First-principles data

clean strained Si(001)-(2×1), ε∥ = −1.5%, reaction Si2H6(g) → Si2H5* + H* (dissociative adsorption) at the two atoms of one dimer (bare Si and bare Si), 2.29 nm² cell; RPBE//r²SCAN+rVV10 (remark: r2SCAN+rVV10 missed its lab check on barriers); activation energy from the adsorbed state: 0.20 eV; transition state energy with respect to the isolated reactants: 0.34 eV; reverse activation energy: 1.90 eV; overall reaction barrier, maximum energy rise from any state to a subsequent state: 0.34 eV
alpha-cristobalite SiO2 (101) surface, single silanol coverage 4.9 /nm², reaction OH* + CF3COOH → O2CCF3* + H2O (surface group's replacement), 1.63 nm² cell; HSE06-D3(BJ)//r²SCAN+rVV10 (remark: not checked against measurements; a higher saddle may lie on the way; the saddle covers only a later part of the step); activation energy from the adsorbed state: 1.09 eV; transition state energy with respect to the isolated reactants: 0.23 eV; backward barrier from the adsorbed products: 0.66 eV